double perovskite La2MgRhO6 / r2SCAN shifted to the HSE06 gap / refractive index at 589 nm 0.85
K3BiF7 (Cm) / r2SCAN shifted to the HSE06 gap / refractive index at 589 nm (along b) 1.47 / refractive index at 589 nm (at 25° from c) 1.48 / refractive index at 589 nm (at 13° from a) 1.48
Au3O2(CO3)2 (P21/c, no. 14) / r2SCAN shifted to the HSE06 gap / refractive index at 589 nm 1.48
K2RhS2 (Immm) / r2SCAN shifted to the HSE06 gap / refractive index at 589 nm 1.59
potassium strontium technetium oxide K3Sr2TcO6 (C2/m, no. 12) / r2SCAN shifted to the HSE06 gap / refractive index at 589 nm 1.39
potassium lead iridium oxide K3PbIrO6 (R-3c, no. 167) / r2SCAN shifted to the HSE06 gap / refractive index at 589 nm 3.95
magnesium cobalt manganese oxide MgCoMn3O8 (Cm, no. 8) / r2SCAN+U shifted to the HSE06 gap / refractive index at 589 nm (at 53° from c) 2.69 / refractive index at 589 nm (along b) 2.71 / refractive index at 589 nm (at 15° from a) 2.79
Sr2TcO3N (Cmcm) / r2SCAN shifted to the HSE06 gap / refractive index at 589 nm 2.08
Sr3LaCr2O8 (Amm2) / r2SCAN+U shifted to the HSE06 gap / refractive index at 589 nm 2.19
Pb2PuCl8 (C2/m) / r2SCAN+rVV10 shifted to the HSE06 gap / refractive index at 589 nm (along b) 2.05 / refractive index at 589 nm (at 35° from c) 2.07 / refractive index at 589 nm (at 17° from a) 2.22
rubidium iron titanium sulfide RbFeTiS3 (Cmcm, no. 63) / r2SCAN shifted to the HSE06 gap / refractive index at 589 nm 2.14
cesium cerium yttrium sulfide Cs4Ce3YS8 (R-3m, no. 166) / r2SCAN+rVV10 shifted to the HSE06 gap / refractive index at 589 nm (across c) 2.09 / refractive index at 589 nm (along c) 2.02
AcSbOS2 (P4/nmm, no. 129) / r2SCAN+rVV10 shifted to the HSE06 gap / refractive index at 589 nm 2.61
scandium vanadium oxide Sc2V2O7 (C2/m, no. 12) / r2SCAN+U shifted to the HSE06 gap / refractive index at 589 nm 1.41
rubidium osmium vanadium oxide RbOsV2O8 (P-1, no. 2) / r2SCAN shifted to the HSE06 gap / refractive index at 589 nm (perpendicular to the ab plane) 2.19 / refractive index at 589 nm (at 23° from b) 2.40 / refractive index at 589 nm (at 49° from a) 2.93
Cs3Ca(AsO4)2 (C2/m, no. 12) / r2SCAN shifted to the HSE06 gap / refractive index at 589 nm 1.30